FeFr₂Se₂ (Ibam) was studied in r²SCAN+rVV10, where its magnitude of the Fe spin magnetic moment with spin-orbit coupling equals 3.37 μ_B and its net spin moment with SOC equals 3.99 μB per formula unit.
Within r²SCAN+U, Np₂RbCl₁₁ (Ibam) is found to have a magnitude of the Np spin magnetic moment with spin-orbit coupling of 2.03 μ_B.